| compound | space group | functional | remark | ΔE_mix vs. P3m1 SnSi5 and P3m1 CSi5 [meV/atom] |
|---|---|---|---|---|
| SnC3Si20 | P3m1 | r2SCAN | doubtful: it includes the strain energy of another functional's geometry | -3.503 |
| SnCSi10 | Pm | PBEsol | doubtful: it includes the strain energy of another functional's geometry | -16.80 |